Computed values

tetragonal MoRhPt2Al4 in #99 by DFT (PBEsol) (remark: doubtful: the cell is unstable against strain in DFT) -> C11 180.5 GPa, C12 248.1 GPa, C13 165.2 GPa, C33 269.1 GPa, C44 106.4 GPa
cubic TiRuAl2 in #225 by DFT (PBEsol) (remark: doubtful: the cell is unstable against strain in DFT) -> C11 136.1 GPa, C12 180.6 GPa, C44 93.96 GPa